First-principles data

crystal, symmetry, case, functional, D(E) averaged from about 0.4 eV below to about 0.4 eV above EF [states/eV per atom]
Hf5Si3, P6_3/mcm, "rhodium on the hafnium site (15-fold site), substituted fraction x = 1/20", mBEEF, 0.513
AlB2-type TaB2, P6/mmm, "Te substituting for B, 1 in 16", r2SCAN, 0.339